Calculated properties

## trifluoroacetylacetone (enol) adsorbed on α-cristobalite SiO2(101) with 4.9 single silanols per nm², coverage 0.61 per nm², intact
r2SCAN+rVV10 results
shortest hydrogen bond (O-H···O, from the surface's H to the acceptor): 1.76 Å
largest change in C-O bond length on adsorption: 0.012 Å
largest change in C-C bond length on adsorption: -0.011 Å